First-principles data

| Compound | Space group | System | Functional | Result |
|---|---|---|---|---|
| BaScAgSe3 | P2_1/m, #11 | -1.6% isotropic strain within the (001) plane | SCAN0 | theoretical smallest direct gap 2.470 eV |
| CaZrO3 | R-3c, #167 | - | HSE12s | theoretical smallest direct gap 5.885 eV |
| C18H4F4N4S4 | P-1 | at 3 GPa | LDA | theoretical smallest direct gap 1.343 eV |
| CH3N3O2Se | P-1, #2 | pressurized to 8 GPa | HSE06+D3(BJ) | theoretical smallest direct gap 4.973 eV |
| ordered ZrAuAl0.25Ga0.75 | P-43m, #215 | +2% axial strain in the [001] direction | r2SCANh | theoretical smallest direct gap 1.122 eV; median energy of the optical transitions 3.144 eV |
| Lu2Si2S7 | C2/m | - | HSE06 | theoretical smallest direct gap 3.092 eV |
| K2ZnCl2Br2 | I4/mmm, #139 | - | HSE06 | theoretical smallest direct gap 4.219 eV |
| Zr4SnS7Se3 | P3m1 | - | r2SCAN+rVV10 | theoretical smallest direct gap 1.319 eV |
| BaScO6I | P312, #149 | lattice fixed to that of BaGdO6I | HSE06 | theoretical smallest direct gap 3.651 eV |
| ordered Hf0.75Zr0.25O2 | Amm2, #38 | +2% isotropic strain within the (001) plane | HISS | theoretical smallest direct gap 6.720 eV |
| Na2SrSe2 | P-3m1, #164 | +1% isotropic strain within the (11-20) plane | mTASK | theoretical smallest direct gap 5.718 eV |
| SrCa5Se6 | C2/m, #12 | - | HSE12 | theoretical smallest direct gap 4.038 eV |
| Ge2H4O2SSe | Pc, #7 | pressurized to 4 GPa | RS-DDH | theoretical smallest direct gap 4.387 eV |
| Pb3CdSeTe3 | Cm, #8 | pressurized to 6 GPa | LAK | theoretical smallest direct gap 1.312 eV |
| C16H20Te2 | P-1, #2 | - | HSE06+D3(BJ) | theoretical smallest direct gap 2.912 eV; hole mass (harmonic mean over directions) 2.649 m_e; shear modulus (Hill average) 3.82 GPa; Young's modulus (Hill average) 10.26 GPa; Poisson's ratio (Hill average) 0.341 |
| C4H7BrINTe2 | Cc, #9 | +2% axial strain in the [001] direction | PBEsol | theoretical smallest direct gap 1.723 eV |